DFT results

crystal & method & remark & log10 of an upper bound on the high-pressure rate constant in s⁻¹ (200 °C) & log10 of an upper bound on the high-pressure rate constant in s⁻¹ (300 °C) & log10 of an upper bound on the high-pressure rate constant in s⁻¹ (400 °C) \\
\hline
gas-phase reaction Bi(OMe)3 → Bi(OMe)2 + OMe & a collision-limit estimate on r2SCAN-D4//PBE0-D3(BJ) & not checked against measurements & -8.8 & -3.9 & -0.5 \\
gas-phase reaction Si(NCO)(NMe2)3 → Si(NMe2)3 + NCO & a collision-limit estimate on CCSD(T)//PBE0-D3(BJ) & not checked against measurements & -39.3 & -29.0 & -21.8 \\
gas-phase reaction ZrEtCl3 → ZrEtCl2 + Cl & a collision-limit estimate on PBE0-D3(BJ) & not checked against measurements & -37.1 & -27.7 & -21.1 \\
the gas-phase reaction AlBr3(AsH3) → AlBr3 + AsH3 & a collision-limit estimate on ωB97M-V//PBE0-D3(BJ) & not checked against measurements & 11.0 & 12.1 & 12.9 \\